Calculated properties

- monoclinic HfO$_{2}$, Ir replacing Hf, N↑ − N↓ equivalent to 3 μB at q = +2 and 2 μB at q = +1, higher-lying local minimum at q = +1: r2SCAN (remark: the spin is unsure) generalised configuration coordinate offset ΔQ between the +2 and +1 charge states 2.11 amu^½ Å, largest single-atom relaxation between charge states +2 and +1 0.16 Å
- an O vacancy near the interface of amorphous Al2O3 on amorphous InGa3Zn2O8, 2.4 Å into the amorphous InGa3Zn2O8 from interface 1, at a site bonded to 2 Ga + 2 Zn: HISS (remark: one site in one model; shallow levels aren't counted; includes a wider rearrangement of the stack; a lower structure may be missing) stable charge state at the a-InGa$_{3}$Zn$_{2}$O$_{8}$ VBM 2 e, stable defect charge for the Fermi level at the bottom of the conduction band of amorphous InGa$_{3}$Zn$_{2}$O$_{8}$ 0.00 e
- gas-phase unimolecular decomposition of the SiF(OH)$_{2}$ cation to Si(OH)$_{2}$ + F⁺: ωB97M-V//ωB97X-D3(BJ) (remark: not checked against measurements) dissociation energy D_0 14.48 eV
- the gas-phase dissociative electron attachment e⁻ + MoBr(CO)3 → MoBr(CO)2⁻ + CO: CCSD(T)//ωB97X-D3(BJ) (remark: not checked against measurements) thermochemical onset at 0 K -0.77 eV
- CCHCCH$_{2}$O(a) → CCHCCHO(a) + H(a) on the Ru(10-11) facet: harmonic transition-state theory on rev-vdW-DF2 (remark: this method missed its lab check on barriers) log₁₀ of the forward rate constant k$_{f}$ (s⁻¹) at 200 °C 10.3, log₁₀ of the forward rate constant k$_{f}$ (s⁻¹) at 300 °C 10.9, log₁₀ of the forward rate constant k$_{f}$ (s⁻¹) at 400 °C 11.3, log10(k$_{rev}$/s⁻¹) at 300 °C, per site at unit coverages 5.2
- clean NiSi(010) slab (Miller indices referred to the Pnma cell with b shortest), surface Ni atom (bonded to 4 Si, and to F of the adsorbate; 0.2 Å above the adsorbate-free surface's top heavy atom) beside reacted MoF6 (split into F4Mo (on Ni and Si) and 2 × F (on Si)), surface coverage 0.89 nm⁻²: r2SCAN ΔSCF on r2SCAN+rVV10 geometries (remark: its lab check passed, but had no case like this; the thin slab distorts; the surface is metastable, as it has a lower form; other products may be lower) Ni 2p3/2 relative binding energy (substrate line set to zero) -0.63 eV, Ni 2p3/2 initial-state shift vs. the substrate line -0.51 eV, Ni 2p3/2 XPS shift due to final-state effects, measured from the substrate's own peak -0.12 eV
- amorphous indium-zinc oxide (1:1 In:Zn), O atom (of those within 4 Å) whose 1s level changes most at an O vacancy (charge +2): r2SCAN with half a core hole (remark: such values missed their lab check; a learned potential made the glass; some sites aren't minima in HSE06; some sites include a lasting rearrangement of the glass) change in centroid energy of an atom's O K-edge absorption on introducing the defect, average of 16 sites -0.07 eV, first-moment (centroid) shift ΔE of the O K-edge absorption versus the same atom in the defect-free host, lowest of 16 sites -0.61 eV, O K-edge XANES centroid shift vs. the same atom without the defect (max of 16 sites) 0.44 eV, SD (1σ) of the shift in O K-edge XANES centroid energy over 16 sites 0.25 eV, mean O K-edge XAS centroid shift for the 6 sites bonded to 2 In and 2 Zn, relative to the same atom in the defect-free structure -0.06 eV, mean O K-edge XAS centroid shift for the 4 sites bonded to 3 In and 1 Zn, relative to the same atom in the defect-free structure -0.03 eV
- aqueous conversion of [MoO2(H2PO4)2(OH)(H2O)]⁻ (distorted octahedral, singlet, ligand bound by 2 phosphoryl O, protonated at phosphoryl O ×4) to [MoO2(HPO4)(H3PO4)(OH)]⁻ (octahedral, singlet, ligand bound by 3 phosphoryl O, protonated at phosphoryl O ×4), balanced by liquid water; ligand, in any protonation state: phosphate: PBE0-D3(BJ)/SMD//B3LYP-D4 with no outer waters (remark: not checked against measurements) standard Gibbs energy change at 25 °C -0.9 kJ/mol
- ferroelectric Pca2_1 Hf$_{0.5}$Zr$_{0.5}$O$_{2}$(111) film sandwiched between Ru(0001) electrodes under short-circuit conditions, 6 cation layers, ordered alloy, hcp Ru strained to match the film, abrupt interfaces, single domain, P referenced to cubic fluorite, 1/2 extra H per outermost cation at the top interface, P pointing toward that interface: HSE06 band edges on the r2SCAN+rVV10 line-up (remark: this method missed its lab check) electron SBH at the interface on the tail side of the polarization vector 2.26 eV, electron injection barrier at the electrode to which the polarization points 2.35 eV, hole SBH at the interface on the tail side of the polarization vector 3.50 eV, Schottky barrier for holes Φ$_{Bp}$ (P toward the contact) 3.41 eV
- Ga(NMe2)3 adsorbed on hydroxylated wurtzite ZnO(10-10), with 3.0 terminal OH, 3.0 bridging OH and 3.0 H2O per nm², undissociated, 0.75 molecules/nm²: r2SCAN+rVV10 (remark: at best metastable, as a reacted form is lower in r2SCAN+rVV10; a bond of the surface opens) net atoms-in-molecules (Bader) charge on the adsorbate 0.02 e, E$_{vac}$(after adsorption) − E$_{vac}$(before adsorption) 0.36 eV
- (-111) face of β-ZrF$_{4}$, reaction ZrI* + 3 F* → Zr vacancy + ZrF3I(g) at a top Zr atom (originally bonded to 6 F), 1.80 nm² supercell: RPBE//r2SCAN+rVV10 (remark: not checked against measurements) energy change on desorption of the etch product 0.36 eV
- cubic zinc-blende GaN with 33.3% of the cations substituted by Sc, zero external stress, random alloy modelled by one Ga$_{32}$Sc$_{16}$N$_{48}$ SQS: r2SCAN (remark: not checked against measurements) energy above the wurtzite phase 29.5 meV per formula unit
- clean NiAl(110) slab, surface Ni atom (bonded to 6 Al and 4 Ni, and to Si of the adsorbate; 0.1 Å below the adsorbate-free surface's top heavy atom; one of 2 alike) beside intact adsorbed SiCl2, surface coverage 1.08 nm⁻²: RPBE ΔSCF on r2SCAN+rVV10 geometries (remark: its lab check passed, but had no case like this) Ni 2p3/2 XPS peak position on a Fermi-referenced binding-energy scale calibrated with one measured line 853.14 eV, Ni 2p3/2 relative binding energy (substrate line set to zero) 0.27 eV
- β-Si$_{3}$N$_{4}$(0001) surface with 6.0 NH$_{2}$ and 6.0 NH groups per nm², etch step (*N)2(*NH)Si(CF3) + H2O(g) → (*N)2Si(CF3)(OH) + *NH2 (H2O breaking the Si-N back bond (to *NH)), 1.50 nm² supercell: r2SCAN+rVV10 ΔE$_{ZPE}$ for the barrier measured from the adsorbed state -0.01 eV, zero-point energy correction to the transition-state energy, relative to the separated reactants 0.09 eV, zero-point energy change upon adsorption prior to reaction 0.1 eV, difference in zero-point vibrational energy between the product and the separated reactants 0.10 eV
- low-density a-InGaZnO$_{4}$ (ρ = 5.24 g/cm³), Zn atom (neighbours O at 1.81, 1.85 and 1.97 Å; nearest metal Ga at 2.89 Å; 2.44 Å from the defect) at an O vacancy (charge +2; the missing O was bonded to 2 In and 2 Zn; nearest metals In at 2.4 Å, Zn at 2.4 Å, Zn at 2.5 Å, In at 2.7 Å and Ga at 3.4 Å): r2SCAN ΔSCF (remark: not checked against measurements; a learned potential made the glass; without the cell's charged background, about 0.2 eV higher per unit of positive charge) zinc 2p core-level binding energy minus its mean value in the film without defects 0.81 eV
- gas-phase dissociative electron attachment e⁻ + GeCpMe3 → GeCpMe2 + CH3⁻: PBE0-D3(BJ)//ωB97X-D3(BJ) (remark: not checked against measurements) thermochemical onset at 0 K 3.37 eV
- Ge(100)-(2×1):H with one H per dimer atom, etch step (*Ge)2(*GeH)GeF + HCl(g) → (*Ge)(*GeH)GeClF + *GeH (HCl breaking the Ge-Ge back bond), cell area 1.28 nm²: r2SCAN+rVV10 zero-point vibrational energy (ZPVE) correction to the barrier height from the adsorbed state -0.09 eV, ZPE correction to the transition-state energy relative to the separated reactants -0.04 eV, zero-point energy term in the adsorption energy of the pre-reaction complex 0.05 eV, zero-point energy difference, product minus isolated reactants 0.04 eV
- zircon-type HfSiO$_{4}$, Hf vacancy, charge -4, atom: Si with 4 O at 1.58 to 1.66 Å, 3.0 Å from the defect: r2SCAN ground-state partial charge on silicon from Bader analysis 3.19 e, change in Si Bader charge relative to the perfect crystal 0.00 e
- cluster of 4 Ru atoms on bare CoSi$_{2}$(111) ending in Si-Co-Si, most stable isomer lying flat on the surface: r2SCAN+rVV10 (remark: the flat form isn't level) min. d(Ru–Ru), intracluster 2.48 Å, distance to the nearest surface Si atom 2.34 Å, cluster charge by Bader (QTAIM) partitioning -2.08 e, net Hirshfeld spin moment of the cluster 1.5 μ_B, E$_{adh}$, frozen free-cluster reference (positive = bound) 19.11 eV
- gas-phase reaction Si3H8 + HF → SiH2(SiH3)F + SiH4: PBE0-D3(BJ) absolute value of the TS imaginary frequency 1167 1/cm, breaking F-H bond length in the transition state 1.221 Å, Si-Si distance of the breaking bond at the TS 2.568 Å, d$_{TS}$(Si-H), forming bond 1.798 Å, d$_{TS}$(Si-F), forming bond 1.995 Å
- clean Cu$_{2}$O(111) slab, Cl atom (bonded to Cu of the surface) of reacted HCl (split into Cl (on Cu) and H (on O)), surface coverage 0.81 nm⁻²: HSE06 ΔSCF on r2SCAN+rVV10 geometries (remark: not checked against measurements; another termination may be more stable; the surface is metastable, as it has a lower form; includes a rearrangement of the slab; other products may be lower) Cl 2p3/2 XPS chemical shift referenced to the Cl atom bonded to H in the free HCl molecule -4.40 eV
- pair of neutral Zn and In atoms in vacuum, lowest-lying state found, classical elastic scattering, repulsive part of the interaction, Zn initially at rest, vs. In lab kinetic energy: scalar-relativistic r2SCAN (remark: not checked against measurements) elastic stopping cross section at 276 eV 564 eV Å², elastic stopping cross section at 827 eV 1090 eV Å², elastic stopping cross section at 2756 eV 1960 eV Å², elastic stopping cross section at 8268 eV 3120 eV Å²
- bare Cu(111), reaction [I]* + Hf(NMe2)4 → NMe2* + [I]Hf(NMe2)3 (Hf(NMe2)4 = tetrakis(dimethylamido)hafnium) at a full inhibitor layer of iodoethane (bound by EtI → C2H5* + I*; 2.7 per nm²), 1.48 nm² cell: optB88-vdW//r2SCAN+rVV10 (remark: not checked against measurements; from a constrained structure, not a true saddle) apparent barrier (transition state vs. separated reactants) 0.59 eV, activation barrier from the adsorbed state 1.47 eV
- CoSi in P2$_{1}$3, no. 198, Ti replacing Co: RPBE + defect scattering theory (remark: not checked against measurements; only the initial slope, as a whole at.% may add far less; may not be converged with the cell's size; it's magnetic in only some functionals) Δρ$_{0}$/c in the dilute limit 3100 μΩ cm per at.%
- formation of the CO$_{2}$⁻ product ion from gas-phase OAc⁻ by CH$_{3}$ loss, parent molecule: the neutral radical of the acetato ligand: ωB97M-V//ωB97X-D3(BJ) (remark: not checked against measurements) dissociation energy D_0 3.14 eV
- 4H-SiC, Mn interstitial: HSE06 (remark: a lower state may be missing; this method missed its lab check) max. stable charge state q 2 e, lower limit of the stable charge states -1 e
- an O vacancy with added F near the interface of amorphous Al2O3 on amorphous SiO2, 0.6 Å into the amorphous Al2O3 from interface 1: HSE06 (remark: one site in one model; includes a wider rearrangement of the stack; not checked against measurements) dissociation energy for release of a free F atom, E$_{F}$ = E$_{CBM}$ of a-Al$_{2}$O$_{3}$ 5.67 eV
- a-SiO$_{2}$ with 4.1 OH/nm², etch step (*O)SiF3 + HF(g) → *OH + SiF4(g) (HF breaking the last Si-O back bond; once the site has reacted with 1 HF), initial first coordination shell of one Si: F at 1.56, 1.57, 1.57 Å and O at 1.59 Å, in-plane cell area 1.45 nm²: HSE06-D3(BJ)//r2SCAN+rVV10 (remark: r2SCAN+rVV10 missed its lab check on barriers; one patch of a glass that a learned potential made; one site of one small amorphous model; the saddle covers only part of the step; the surface is metastable, as it has a lower form) activation energy from the adsorbed state 1.54 eV, energy of the transition state relative to the isolated reactants 0.82 eV, backward barrier from the adsorbed product state 1.12 eV
- In-Ga-Zn oxide (amorphous, 1:1:2 metal atomic ratio), metal with the most spin at an O vacancy (charge +1): LAK on r2SCAN geometries (remark: not checked against measurements; a learned potential made the glass; the isotropic part lacks core polarization; such forms are almost never the stable ones; most sites may ionize in a larger cell) isotropic ⁶⁷Zn hyperfine coupling (mean over 4 sites where that is Zn) 278 MHz, isotropic ⁶⁷Zn hyperfine coupling (lowest of 4 sites where that is Zn) 206 MHz, isotropic ⁶⁷Zn hyperfine coupling (highest of 4 sites where that is Zn) 362 MHz, scatter (1σ) of the isotropic ⁶⁷Zn hyperfine coupling (over 4 sites where that is Zn) 68 MHz
- gas-phase dissociative ionization e⁻ + InMe2I → InMeI + CH3⁺ + 2 e⁻: r2SCAN-D4//ωB97X-D3(BJ) (remark: not checked against measurements) thermochemical onset at 0 K 12.48 eV
- CCCC adsorbed on the Ir(211) surface: RPBE//rev-vdW-DF2 (remark: the same calculation in rev-vdW-DF2 missed its lab check) E$_{f}$ (vs. CH$_{4}$(g), H$_{2}$(g)) 7.33 eV
- gaseous Pt(CO)2(PH3), name: dicarbonyl(phosphine)platinum: ωB97X-D3(BJ) central atom–ligand distance d(Pt–C) 1.926 Å, Pt–P distance 2.303 Å, angle subtended at Pt by two C atoms 129 deg, smallest angle between Pt–C and Pt–P bonds at the same Pt atom 115 deg, largest angle subtended at Pt by C and P 116 deg